Relaxed structures from a DFT study of Ni substituting for Al at the coincidence interface of RuAl(110) with Si-terminated 3C-SiC(111)

They can include metastable forms and reference structures, such as a clean host or a free molecule. Learned potentials proposed many of the starting structures, and made any amorphous part.

A periodic cell (Al77C80NiRu78Si80), relaxed in r2SCAN with the first 66 atoms held:
316
Lattice="-8.9482 8.4365 0 -5.9655 -12.6547 0 -0.5415 -0.1772 22.9711" pbc="T T T"
Si -8.289 -10.577 20.204
Si -5.266 -9.76 20.234
Si -10.53 -8.459 20.198
Si -4.512 -6.818 20.2
Si -12.781 -6.377 20.186
Si -9.772 -5.571 20.23
Si -6.78 -4.674 20.187
Si -14.988 -4.277 20.176
Si -3.815 -3.89 20.176
Si -11.979 -3.455 20.225
Si -9.026 -2.583 20.207
Si -6.049 -1.75 20.206
Si -3.044 -0.958 20.249
Si -11.249 -0.465 20.199
Si -8.294 0.38 20.213
Si -5.274 1.254 20.211
Si -10.504 2.497 20.154
Si -7.533 3.328 20.23
Si -9.776 5.386 20.202
Si -7.515 -7.658 20.253
C -7.003 -9.369 20.807
C -9.242 -7.257 20.842
C -3.278 -5.556 20.793
C -11.516 -5.171 20.834
C -8.513 -4.281 20.769
C -5.529 -3.414 20.829
C -2.553 -2.675 20.818
C -10.742 -2.168 20.755
C -12.961 -0.067 20.777
C -10.011 0.809 20.804
C -7.011 1.589 20.839
C -9.258 3.713 20.79
C -6.299 4.602 20.774
C -8.579 6.693 20.828
C -6.235 -6.356 20.936
C -13.73 -3.068 20.883
C -7.768 -1.312 20.882
C -4.812 -0.457 20.858
C -1.851 0.372 20.894
C -4.04 2.533 20.858
Ru -6.372 -0.106 22.499
Ru -6.388 -4.475 22.636
Ru -15.377 -4.432 22.608
Ru -3.488 -0.151 22.619
Ru -9.481 -8.559 22.699
Ru -6.478 -8.618 22.744
Ru -3.326 -4.41 22.695
Ru -9.369 -4.341 22.678
Ru -9.439 -0.077 22.74
Al -11.008 1.851 22.734
Al -10.937 -6.439 22.801
Ru -12.351 -4.352 22.76
Al -4.968 -2.362 22.795
Al -2.024 -2.256 22.817
Al -10.909 -2.214 22.808
Al -7.884 -2.237 22.832
Al -7.847 1.945 22.787
Ru -6.439 4.141 22.818
Al -7.944 6.161 22.79
Al -7.885 -10.7 22.891
Al -7.975 -6.51 22.857
Al -4.991 -6.472 22.894
Al -13.923 -2.303 22.874
Ru -12.575 -0.149 22.872
Al -4.851 2.02 22.853
Ru -9.382 3.953 22.886
Al -7.37 -4.184 1.834
Al -4.389 -4.204 1.839
Ru -5.879 -2.086 1.837
Ru -8.9 2.18 1.823
Ru -8.884 6.322 1.837
Ru -5.904 -10.546 1.912
Al -10.321 -8.411 1.91
Al -7.414 -8.409 1.866
Ru -11.859 -6.304 1.899
Ru -8.898 -6.271 1.892
Ru -5.917 -6.303 1.933
Al -13.358 -4.202 1.904
Al -10.405 -4.17 1.914
Ru -11.872 -2.057 1.891
Ru -8.869 -2.086 1.861
Ru -2.932 -2.064 1.865
Al -10.332 0.02 1.909
Al -7.374 0.028 1.863
Al -4.42 0.02 1.854
Al -1.398 0.001 1.893
Ru -11.867 2.104 1.907
Ru -5.878 2.128 1.856
Ru -2.894 2.098 1.906
Al -4.477 -8.42 1.99
Al -7.352 4.247 1.992
Al -10.451 4.254 1.958
Al -7.369 -10.543 4.035
Ru -8.863 -8.426 3.996
Ru -5.926 -8.424 4.031
Al -10.373 -6.308 4.016
Al -7.399 -6.301 4.018
Al -4.409 -6.313 4.044
Ru -14.845 -4.213 4.002
Ru -11.879 -4.203 4.007
Ru -8.878 -4.189 3.975
Ru -5.889 -4.191 3.964
Ru -2.943 -4.199 4.009
Al -13.361 -2.086 4.039
Al -10.382 -2.08 3.998
Al -7.384 -2.08 3.986
Al -4.397 -2.083 4.006
Al -1.425 -2.095 4.003
Ru -11.865 0.031 4.024
Ru -8.878 0.035 3.981
Ru -5.895 0.019 3.965
Ru -2.91 0.012 3.995
Al -10.369 2.135 4.017
Al -7.411 2.133 3.98
Al -4.405 2.123 4.005
Ru -8.898 4.237 4.011
Ru -5.882 4.233 4.005
Al -7.406 6.335 3.999
Al -10.371 -8.424 6.082
Al -7.388 -8.429 6.13
Al -4.42 -8.41 6.13
Ru -11.889 -6.308 6.114
Ru -8.868 -6.314 6.116
Al -13.376 -4.192 6.118
Al -10.373 -4.195 6.062
Al -7.393 -4.192 6.058
Al -4.405 -4.205 6.118
Ru -8.9 -2.081 6.096
Ru -5.888 -2.102 6.102
Al -10.376 0.035 6.11
Al -7.392 0.018 6.08
Al -4.4 0.002 6.075
Al -1.415 0.006 6.122
Ru -8.888 2.144 6.146
Ru -5.919 2.124 6.089
Ru -2.904 2.108 6.115
Al -10.379 4.236 6.127
Al -7.389 4.232 6.092
Ru -5.896 -10.528 6.173
Ru -5.911 -6.313 6.154
Ru -11.867 -2.073 6.15
Ru -2.896 -2.1 6.158
Ru -11.862 2.145 6.159
Ru -8.884 6.334 6.15
Ru -8.896 -4.202 8.148
Al -7.408 -2.091 8.131
Al -4.435 2.103 8.106
Ru -8.925 -8.439 8.201
Al -10.356 -6.309 8.153
Ru -5.938 -4.251 8.195
Ru -11.845 -4.198 8.181
Al -4.396 -2.141 8.238
Al -10.389 -2.046 8.239
Ru -5.87 -0.01 8.163
Ru -2.929 -0.036 8.247
Ru -8.88 0.052 8.202
Al -7.361 2.131 8.239
Ru -8.846 4.26 8.248
Ru -5.878 4.253 8.204
Al -7.411 -10.548 8.25
Ru -5.919 -8.387 8.275
Al -7.436 -6.337 8.29
Al -4.425 -6.3 8.3
Ru -14.854 -4.227 8.257
Ru -2.896 -4.194 8.282
Al -13.327 -2.069 8.286
Al -1.41 -2.099 8.346
Ru -11.882 0.092 8.254
Al -10.354 2.152 8.322
Al -7.395 6.37 8.286
Al -7.484 -8.512 10.217
Al -7.522 -4.217 10.189
Al -4.517 -4.212 10.161
Al -13.236 -4.121 10.2
Al -10.321 -4.086 10.203
Al -7.291 0.031 10.193
Al -10.389 0.082 10.237
Al -10.244 4.208 10.233
Al -7.313 4.257 10.227
Ni -10.392 -8.456 10.303
Al -4.433 -8.435 10.29
Ru -11.793 -6.331 10.323
Ru -8.837 -2.054 10.293
Ru -5.987 -2.127 10.261
Al -4.444 -0.146 10.277
Al -1.498 0.043 10.268
Ru -5.716 2.085 10.308
Ru -3.036 2.106 10.331
Ru -5.886 -10.548 10.367
Ru -9.094 -6.327 10.371
Ru -11.81 -2.046 10.459
Ru -8.76 2.078 10.533
Ru -11.964 2.217 10.649
Ru -6.097 -6.3 10.83
Ru -8.814 6.549 10.787
Ru -2.891 -2.309 10.857
Si -12.733 -6.376 12.541
Si -10.401 2.405 12.533
Si -8.298 -10.542 12.587
Si -5.362 -9.772 12.585
Si -10.551 -8.48 12.568
Si -4.507 -6.829 12.61
Si -9.75 -5.501 12.585
Si -15.007 -4.195 12.622
Si -11.999 -3.294 12.62
Si -9.041 -2.533 12.625
Si -6.072 -1.656 12.576
Si -11.318 -0.582 12.638
Si -5.354 1.33 12.613
Si -7.613 3.253 12.617
Si -7.587 -7.576 12.658
Si -6.785 -4.625 12.677
Si -3.853 -3.782 12.652
Si -3.121 -0.778 12.703
Si -8.335 0.485 12.653
Si -9.811 5.434 12.666
C -3.279 -5.508 13.133
C -6.28 -6.349 13.202
C -11.512 -5.058 13.195
C -2.588 -2.52 13.216
C -6.335 4.579 13.223
C -8.523 6.719 13.169
C -7.072 -9.278 13.278
C -9.315 -7.201 13.273
C -8.522 -4.235 13.283
C -5.554 -3.368 13.291
C -13.753 -2.989 13.309
C -7.793 -1.245 13.269
C -4.843 -0.385 13.284
C -13.042 -0.076 13.275
C -1.822 0.422 13.283
C -10.078 0.743 13.309
C -4.065 2.524 13.306
C -9.321 3.76 13.296
C -10.731 -2.169 13.407
C -7.06 1.654 13.379
Si -3.299 -5.539 15.106
Si -11.519 -5.09 15.121
Si -6.311 4.594 15.127
Si -8.538 6.705 15.129
Si -7.062 -9.298 15.166
Si -9.296 -7.207 15.165
Si -6.288 -6.369 15.153
Si -8.534 -4.245 15.168
Si -5.56 -3.391 15.169
Si -13.762 -2.987 15.177
Si -2.597 -2.548 15.162
Si -10.761 -2.155 15.232
Si -7.797 -1.275 15.166
Si -4.828 -0.415 15.171
Si -13.024 -0.058 15.16
Si -1.829 0.409 15.173
Si -10.044 0.778 15.178
Si -7.05 1.659 15.214
Si -4.064 2.516 15.18
Si -9.301 3.754 15.165
C -5.036 -5.106 15.735
C -11.042 4.185 15.748
C -6.549 -10.994 15.796
C -8.78 -8.884 15.818
C -5.8 -8.054 15.79
C -11.035 -6.784 15.762
C -8.024 -5.95 15.772
C -13.265 -4.693 15.761
C -10.268 -3.859 15.818
C -7.285 -2.98 15.793
C -4.313 -2.124 15.782
C -12.512 -1.737 15.814
C -1.328 -1.306 15.758
C -9.517 -0.888 15.831
C -6.546 -0.031 15.831
C -3.559 0.815 15.81
C -11.78 1.219 15.768
C -8.803 2.064 15.799
C -5.799 2.925 15.809
C -8.046 5.017 15.763
Si -6.546 -10.997 17.684
Si -8.779 -8.885 17.705
Si -5.792 -8.064 17.696
Si -11.029 -6.792 17.667
Si -8.025 -5.958 17.683
Si -5.042 -5.116 17.652
Si -13.259 -4.69 17.665
Si -10.269 -3.854 17.704
Si -7.286 -2.99 17.682
Si -4.31 -2.146 17.683
Si -12.504 -1.736 17.696
Si -1.328 -1.319 17.677
Si -9.519 -0.885 17.697
Si -6.543 -0.031 17.707
Si -3.559 0.809 17.699
Si -11.768 1.211 17.665
Si -8.783 2.059 17.681
Si -5.795 2.926 17.687
Si -11.032 4.171 17.658
Si -8.041 5.006 17.67
C -8.276 -10.591 18.321
C -5.286 -9.766 18.321
C -10.515 -8.47 18.3
C -7.511 -7.631 18.338
C -4.549 -6.796 18.3
C -12.773 -6.378 18.29
C -9.767 -5.551 18.318
C -6.77 -4.694 18.286
C -15.004 -4.264 18.29
C -3.814 -3.845 18.276
C -12.015 -3.442 18.313
C -9.007 -2.581 18.315
C -6.036 -1.729 18.32
C -3.062 -0.895 18.332
C -11.254 -0.47 18.292
C -8.275 0.372 18.323
C -5.284 1.235 18.324
C -10.523 2.477 18.271
C -7.531 3.312 18.309
C -9.777 5.424 18.286
